{"compound": "Zr2TaCu3", "space_group": "P4/mmm", "method": "PET-OMat-S (machine-learned potential)", "shear modulus (Hill average) [GPa]": 28.25, "Young's modulus (Hill average) [GPa]": 79.17, "elastic constant C11 [GPa]": 147.5, "elastic constant C12 [GPa]": 130.9, "elastic constant C13 [GPa]": 122.1, "elastic constant C33 [GPa]": 158.1}
{"compound": "Y4SnBiS2", "space_group": "P2/m", "method": "DFT (r2SCAN)", "density of states within about 0.2 eV of the Fermi level [states/eV per atom]": 0.317, "shear modulus (Hill average) [GPa]": 41.67, "Young's modulus (Hill average) [GPa]": 104.0, "Poisson's ratio (Hill average)": 0.248, "longitudinal speed of sound in a polycrystal [km/s]": 4.562, "transverse speed of sound in a polycrystal [km/s]": 2.641}
{"compound": "MgHfNi4", "space_group": "F-43m", "system": "-3.6% biaxial strain in the (001) plane", "method": "optB86b-vdW", "volume [Å³/atom]": 12.6}
{"compound": "Pb2BeSSe2", "space_group": "I4mm", "method": "PET-OMAD-S (machine-learned potential)", "volume [Å³/atom]": 23.5}
{"compound": "Na2ZnSiSe4", "space_group": "I-4", "method": "AM05", "remark": "doubtful", "hole mass (harmonic mean over directions) [m_e]": 0.556}
{"compound": "Ga6P4SbAs", "space_group": "C222", "system": "on the lattice of In6P4SbAs", "method": "PET-OMAD-S (machine-learned potential)", "bulk modulus [GPa]": 21}
{"compound": "niccolite (NiAs)", "system": "+3% biaxial strain in the (10-10) plane, other dimensions held", "method": "PET-OMat-S (machine-learned potential)", "energy relative to the unstrained cell [meV/atom]": 20.61, "mean in-plane stress, positive in tension [GPa]": 7.174}
{"compound": "Cu3AsS3Se", "space_group": "Ama2", "method": "vdW-DF2", "calculated band gap [eV]": 0.00}